First-principles data

1. TiCdCu2Se4 (space group #31), (010) surface: DFT (r2SCAN) E_surf 0.19 J/m^2
2. ordered ZnHf0.5Ti0.5N2 (space group #7), (112) surface: DFT (r2SCAN) E_surf 1.84 J/m^2
3. Ba6SrBi3F8 (space group P4/mmm), (103) surface: r²SCAN+rVV10 E_surf 0.61 J/m^2
4. MgRu2O8 (space group P1), (314) surface: r²SCAN+rVV10 (remark: perhaps lowered by a distortion) E_surf 0.25 J/m^2
5. MgSi9C9 (space group #156), (10-11) surface: DFT (PBEsol) (remark: may be polar) E_surf 3.43 J/m^2
6. MgSi8C8 (space group P-6m2), (0001) surface: DFT (PBEsol) E_surf 2.78 J/m^2
7. ullmannite-type IrBiTe, (100) surface: r²SCAN+rVV10 E_surf 1.15 J/m^2
8. KCuO2 (space group Pmmm), (010) surface: r²SCAN+U E_surf 0.26 J/m^2
9. Fe2B5C7 (space group #38), (100) surface, no spin: DFT (PBEsol) E_surf 2.02 J/m^2
10. TaV2P (space group Cmcm), (112) surface: DFT (r2SCAN) E_surf 2.63 J/m^2
11. SnIrTa (space group #216), (331) surface: r²SCAN+rVV10 (remark: may be polar) E_surf 2.64 J/m^2
12. Sr5Sb2O2 (space group #46), (100) surface: r²SCAN+rVV10 E_surf 0.62 J/m^2
13. Zn(OH)2·H2O (space group P1), (1-10) surface: DFT (PBEsol) E_surf 0.38 J/m^2
14. Ru2B (space group #136), (111) surface: DFT (r2SCAN) E_surf 1.76 J/m^2
15. L10 AlMn, (100) surface: DFT (r2SCAN) E_surf 1.91 J/m^2
16. ordered Hf0.4Zr0.6B2 (space group #191), (10-15) surface: DFT (r2SCAN) E_surf 3.00 J/m^2